First-principles data

a-In-Zn-O (cation ratio In:Zn = 1:5), Zn atom (bonded to 4 O; 2.49 Å from the defect) at interstitial H (charge -1; as a hydroxyl; nearest metals Zn at 2.5 Å, Zn at 2.5 Å, Zn at 2.5 Å, Zn at 2.6 Å and Zn at 3.1 Å) by LAK on r2SCAN geometries (remark: such values missed their lab check; a learned potential made the glass; it may ionize in a larger cell; metals trap two of the electrons, and in HSE06 such forms are almost never as stable as charge +1) → nuclear quadrupole coupling constant C_Q of ⁶⁷Zn -25.9 MHz
amorphous In-Ga-Zn-O (In:Ga:Zn = 2:3:1), Zn atom (bonded to 5 O; 3.70 Å from the defect) at interstitial H (charge +1; as a hydroxyl; nearest metals Ga at 2.6 Å, Ga at 2.6 Å, In at 2.7 Å, Zn at 2.8 Å and Ga at 2.8 Å) by LAK on r2SCAN geometries (remark: such values missed their lab check; a learned potential made the glass; includes a lasting rearrangement of the glass) → nuclear quadrupole coupling constant C_Q of ⁶⁷Zn 18.9 MHz
amorphous Ga-Zn oxide (Ga:Zn = 1:5), Zn atom (bonded to 4 O; 2.56 Å from the defect) at interstitial H (charge +1; as a hydroxyl; nearest metals Zn at 2.4 Å, Zn at 2.6 Å, Zn at 3.1 Å, Ga at 3.1 Å and Zn at 3.1 Å) by HSE06 on r2SCAN geometries (remark: such values missed their lab check; a learned potential made the glass) → nuclear quadrupole coupling constant C_Q of ⁶⁷Zn 17.5 MHz
a-Ga-Zn-O (cation ratio Ga:Zn = 5:1), Zn atom (bonded to 4 O and 1 H; to 5 O without the defect; 2.11 Å from the defect) at an O vacancy holding one H (charge +1; as H on metal; the missing O was bonded to 2 Ga and 1 Zn; nearest metals Ga at 1.6 Å, Zn at 2.3 Å, Ga at 2.8 Å, Ga at 2.8 Å and Ga at 3.2 Å) by DFT (r2SCAN) (remark: such values missed their lab check; a learned potential made the glass) → nuclear quadrupole coupling constant C_Q of ⁶⁷Zn -16.1 MHz, η (EFG) 0.86
a-Ga-Zn-O (cation ratio Ga:Zn = 1:2), Zn atom (bonded to 4 O; 2.73 Å from the defect) at an O vacancy (charge +2; the missing O was bonded to 3 Zn; nearest metals Zn at 2.1 Å, Zn at 2.7 Å, Zn at 2.7 Å, Ga at 3.2 Å and Zn at 3.3 Å) by DFT (r2SCAN) (remark: such values missed their lab check; a learned potential made the glass; includes a lasting rearrangement of the glass; the sign means little, as η is near 1) → nuclear quadrupole coupling constant C_Q of ⁶⁷Zn -30.5 MHz, η (EFG) 0.95
a-InGaZnO4 obtained at a quenching rate of 3 K ps⁻¹, Zn atom (neighbours O at 1.99, 2.00 and 2.13 Å; H at 1.65 Å; nearest metal Zn at 2.64 Å; 1.65 Å from the defect) at an O vacancy holding one H (charge -1; as H on metal; the missing O was bonded to 2 Ga and 2 Zn; nearest metals Ga at 1.6 Å, Zn at 1.7 Å, Zn at 2.0 Å, Ga at 2.5 Å and Zn at 3.4 Å) by HSE06 on r2SCAN geometries (remark: such values missed their lab check; a learned potential made the glass; it may ionize in a larger cell; metals trap two of the electrons, and in HSE06 such forms are almost never as stable as charge +1) → nuclear quadrupole coupling constant C_Q of ⁶⁷Zn 15.1 MHz, η (EFG) 0.56
a-In-Zn-O (cation ratio In:Zn = 1:2), Zn atom (bonded to 4 O at 1.94 to 2.05 Å), defect-free, melt-quenched sample 4 by HSE06 on r2SCAN geometries (remark: such values missed their lab check; a learned potential made the glass) → nuclear quadrupole coupling constant C_Q of ⁶⁷Zn 13.4 MHz
amorphous In-Ga-Zn-O (In:Ga:Zn = 1:3:6), Zn atom (bonded to 4 O; 2.06 Å from the defect) at an O vacancy holding two H (charge +2; as one H on metal and a hydroxyl; the missing O was bonded to 1 Ga and 3 Zn; nearest metals Ga at 1.6 Å, Zn at 2.1 Å, Zn at 2.1 Å, Zn at 2.6 Å and In at 3.4 Å) by DFT (r2SCAN) (remark: such values missed their lab check; a learned potential made the glass) → nuclear quadrupole coupling constant C_Q of ⁶⁷Zn -19.7 MHz, η (EFG) 0.81
a-Ga-Zn-O (cation ratio Ga:Zn = 2:1), Zn atom (bonded to 4 O at 1.91 to 2.09 Å) (the lower in coupling of 2 such), defect-free, melt-quenched sample 3 by HSE06 on r2SCAN geometries (remark: such values missed their lab check; a learned potential made the glass) → nuclear quadrupole coupling constant C_Q of ⁶⁷Zn -25.7 MHz
amorphous Ga-Zn oxide (Ga:Zn = 1:1), Zn atom (bonded to 4 O at 1.92 to 2.01 Å), defect-free, quenched sample 7 by HSE06 on r2SCAN geometries (remark: such values missed their lab check; a learned potential made the glass) → nuclear quadrupole coupling constant C_Q of ⁶⁷Zn 16.4 MHz
amorphous In-Ga-Zn-O (In:Ga:Zn = 1:3:2), Zn atom (bonded to 4 O; 2.59 Å from the defect) at an O vacancy (charge 0; the missing O was bonded to 3 Ga; nearest metals Ga at 1.6 Å, Ga at 2.5 Å, Zn at 2.6 Å, Ga at 2.6 Å and Ga at 3.3 Å) by DFT (r2SCAN) (remark: such values missed their lab check; a learned potential made the glass) → nuclear quadrupole coupling constant C_Q of ⁶⁷Zn 22.8 MHz, η (EFG) 0.89
amorphous In-Ga-Zn-O (In:Ga:Zn = 1:1:4), Zn atom (bonded to 4 O at 1.93 to 1.98 Å), defect-free, melt-quenched sample 5 by HSE06 on r2SCAN geometries (remark: such values missed their lab check; a learned potential made the glass) → nuclear quadrupole coupling constant C_Q of ⁶⁷Zn -17.9 MHz